First-principles data

r2SCAN+rVV10 predicts that tetragonal YHfSb [I4/mmm] has a density of states within about 0.4 eV of the Fermi energy of 0.874 states/eV per atom.
r²SCAN gives cubic CrPdFe4 [F-43m] a density of states within about 0.4 eV of the Fermi energy of 0.866 states/eV per atom, a spin polarisation of the electronic states near the Fermi level of -4.58 %, a frequency of the highest optical mode at Γ in the computed cell of 402.5 cm^-1 and a highest spin magnetic moment among all atomic sites of 3.458 Bohr magnetons.
SCAN+rVV10 predicts that rhombohedral B6Ge [R-3m] has a density of states within about 0.4 eV of the Fermi energy of 0.115 states/eV per atom.
GGA-PBEsol gives tetragonal ordered TiGe0.25Si1.75 [P4mm] a density of states within about 0.4 eV of the Fermi energy of 0.792 states/eV per atom.